crystal	symmetry	case	functional	remark	result
Al$_{2}$PtRh	P4/mmm, tetragonal	at a (001) biaxial strain of -2.25%	PBE	-	density of states N(E) averaged over approximately E$_{F}$ ± 0.4 eV 0.491 states/eV per atom
NbZrHfN$_{3}$	P2$_{1}$/m, monoclinic	(1 0 0)-oriented surface, film thickness 16.7 Å	MACE-MPA-0 (machine-learned potential)	-	surface energy per unit area 2.2 J/m2
Ti$_{2}$ZrHfO$_{8}$	I$\bar{4}$m2, tetragonal	(1 0 0)-oriented surface, film thickness 10.2 Å	PBEsol	-	ionisation energy 7.1 eV
TlRbO	P4/nmm, tetragonal	(1 0 0)-oriented surface, film thickness 5.1 Å	PBE	doubtful: it includes the strain energy of another functional's geometry	surface energy per unit area 0.1 J/m2
PdPtS2	Pmm2	(110) surface, 15.1 Å film	PBEsol	-	mean nearest-neighbor separation 2.278 Å; film thickness (nucleus to nucleus) 13.34 Å; separation of the closest pair of atoms 2.222 Å
HgZn$_{2}$K$_{3}$Sb$_{3}$	R32, rhombohedral	-	PBE	-	mean atomic volume 34 A^3/atom
GeSi$_{3}$O$_{8}$	Pmmm, orthorhombic	neutral native O interstitial ($\mathrm{O_{i}}$), 36 atoms per supercell, pure elements as reference	MACE-MPA-0+D3(BJ) (machine-learned potential)	-	defect formation enthalpy ΔH$_{f}$ 4.7 eV
Ga$_{2}$TeSe	P6$_{3}$mc, hexagonal	free-standing 2D crystal, layer count 3	PBE+D3	doubtful	ionisation energy 4.5 eV
TaMoS3Se	P3m1	neutral Mo vacancy, 24-atom cell	PBE+D3(BJ)	-	density of states N(E) averaged over approximately E$_{F}$ ± 0.4 eV 0.533 states/eV per atom
RbCsAs$_{2}$O$_{4}$	Pmc2$_{1}$, orthorhombic	-	MACE-MPA-0+D3(BJ) (machine-learned potential)	-	ΔH$_{f}$ -1.7 eV atom⁻¹
theta-Al$_{2}$O$_{3}$	-	(0 0 1)-oriented surface, film thickness 21.9 Å	PBEsol	-	mean nearest-neighbor separation 1.778 Å; film thickness (nucleus to nucleus) 20.82 Å; separation of the closest pair of atoms 1.707 Å
In$_{2}$Zn$_{3}$O$_{6}$	R3m, rhombohedral	Al dopant on a Zn site ($\mathrm{Al_{Zn}}$) (site 3 of 3), 16.7% Al doping	AM05	doubtful	cell spin magnetic moment 0.121 μ_B; largest atomic spin magnetic moment 0.057 μ_B
Ga$_{2}$InAlSc$_{2}$N$_{6}$	C2, monoclinic	-	LDA	-	mean atomic volume 10 A^3/atom
InLi$_{3}$	Fm$\bar{3}$m, cubic	(1 1 0)-oriented surface, film thickness 9.4 Å	PBE	-	E$_{vac}$ − E$_{F}$ 3.6 eV
SrBaH4	P4/mmm	(101) surface, 10.6 Å film	PBE	-	film thickness (nucleus to nucleus) 8.689 Å; separation of the closest pair of atoms 2.522 Å
rutile HfO$_{2}$	-	(0 0 1)-oriented surface, film thickness 8.0 Å	PBEsol	-	mean nearest-neighbor separation 1.994 Å; film thickness (nucleus to nucleus) 6.381 Å; separation of the closest pair of atoms 1.942 Å
MoSeTe	P3m1, trigonal	-	HSE06@PBE	-	theoretical energy gap 0.6 eV
Ge$_{3}$C	R3m, rhombohedral	(11$\bar{2}$0)-oriented surface, film thickness 7.2 Å	PBEsol	-	density of states N(E) averaged over approximately E$_{F}$ ± 0.2 eV 0.245 states/eV per atom
In$_{4}$GaAs$_{2}$Bi$_{3}$	I$\bar{4}$m2, tetragonal	(1 0 0)-oriented surface, film thickness 9.2 Å	PBE	-	E$_{vac}$ − E$_{F}$ 4.1 eV
NbTaC$_{2}$	P3m1, trigonal	vanadium dopant on a Ta site, 1 in every 9 substituted	r2SCAN	doubtful: it includes the strain energy of another functional's geometry	substitutional energy 0.4 eV
NbW2Si6	C222	neutral W-on-Nb antisite, 36-atom cell	PBEsol	-	avg. 1NN radial relaxation around the defect (+ outward, − inward) -0.008 Å; displacement d$_{max}$ of the most displaced host atom 0.016 Å
PbTl2GeTe2	R3m	sheet, 1 layer	LDA	doubtful	E$_{vac}$ − E$_{F}$ 5.3 eV
NiTc	P4/mmm, tetragonal	-	r2SCAN	-	density of states N(E) averaged over approximately E$_{F}$ ± 0.4 eV 1.123 states/eV per atom
Ce2NAs	-	(11-20) film, about 8 Å thick (on the ordered crystal's own axes)	r2SCAN	-	E$_{vac}$ − E$_{F}$ 2.6 eV